Computed values

Formula, Case, Method, N-Ta bond distance at the defect site [Å]
tetragonal rutile SnO2, "N_O-Ta_Sn pair, charge state 0, Cs symmetry", PBEsol at r2SCAN's lattice, 1.902